According to HISS, IrAl2O6 (space group No. 136) has a mean density of states in a window of roughly ±0.4 eV centred on EF of 0.197 states/eV per atom. According to PBEsol, the point defect V_{Zr}^{0} (next to 4 C and 2 N) in HfZr3CN3 (space group No. 99) (32-atom cell) has a mean density of states in a window of roughly ±0.4 eV centred on EF of 0.238 states/eV per atom.